Calculated properties

At the HSE06 hybrid DFT level, HfTi2Re (space group Immm) shows a frequency of the lowest Γ-point optical mode (negative values denote imaginary frequencies) of 102.1 cm^-1.
At the r2SCAN+D3(BJ) level, monoclinic BaMgB2O5 (space group C2) shows a frequency of the lowest Γ-point optical mode (negative values denote imaginary frequencies) of 117.3 cm^-1, an average electronic part of the relative permittivity of 2.734 and a zero-frequency electronic refractive index (directional average) of 1.653.
At the HSE06 hybrid DFT level, tetragonal Ta2AgAl (space group I4/mmm) shows a frequency of the lowest Γ-point optical mode (negative values denote imaginary frequencies) of 109.4 cm^-1.
At the rVV10 level, CaBi2O4 (space group R-3m) shows a frequency of the lowest Γ-point optical mode (negative values denote imaginary frequencies) of 40.86 cm^-1.
At the MACE-MPA-0 (machine-learned potential) level, LaIrGa5 (space group P4/mmm) shows a frequency of the lowest Γ-point optical mode (negative values denote imaginary frequencies) of 65.33 cm^-1.
At the GGA-PBEsol level, Cd4Cu (space group I4/mmm) (on the lattice of Au4Cu) shows a frequency of the lowest Γ-point optical mode (negative values denote imaginary frequencies) of 68.21 cm^-1.
According to GGA-PBEsol, RbKO2 (space group C2/c) has a frequency of the lowest Γ-point optical mode (negative values denote imaginary frequencies) of 65.51 cm^-1.
According to SOGGA, tetragonal Ag2ScSn (space group P4/mmm) has a frequency of the lowest Γ-point optical mode (negative values denote imaginary frequencies) of 88.07 cm^-1.
At the BLYP level, LaPbSbO6 (space group P312) (at 5 GPa) shows a frequency of the lowest Γ-point optical mode (negative values denote imaginary frequencies) of 83.13 cm^-1, an average electronic part of the relative permittivity of 4.545, a zero-frequency electronic refractive index (directional average) of 2.132 and a ne − no of -0.191.
At the GGA-PBEsol level, tetragonal BaCu2SiS4 (space group I-42m) (same cell size and shape as SrCu2SiS4) shows a frequency of the lowest Γ-point optical mode (negative values denote imaginary frequencies) of 53.60 cm^-1.
At the SevenNet-0 (machine-learned potential) level, tetragonal MnZnGe (space group P4/nmm) (remark: not the ground state) shows a frequency of the lowest Γ-point optical mode (negative values denote imaginary frequencies) of 72.18 cm^-1.
At the EAM (force field) level, monoclinic Co2Fe (space group C2/c) (uniaxial strain ε = +1.2% along [010]) shows a frequency of the lowest Γ-point optical mode (negative values denote imaginary frequencies) of 119.2 cm^-1.
At the HISS+SOC level, Cu3Au-type Pt3Mg shows a frequency of the lowest Γ-point optical mode (negative values denote imaginary frequencies) of 126.0 cm^-1.
At the PET-OMat-S (machine-learned potential) level, monoclinic Ga3AlPSb3 (space group Cm) (+2% equibiaxial strain in (010), other strain components zero) shows a frequency of the lowest Γ-point optical mode (negative values denote imaginary frequencies) of 48.51 cm^-1.
At the HSE06 hybrid DFT level, trigonal BaLaIr (space group P3m1) shows a frequency of the lowest Γ-point optical mode (negative values denote imaginary frequencies) of 67.99 cm^-1.
At the r2SCAN+rVV10 level, TiZrSSe3 (space group P3m1) shows a frequency of the lowest Γ-point optical mode (negative values denote imaginary frequencies) of 27.66 cm^-1.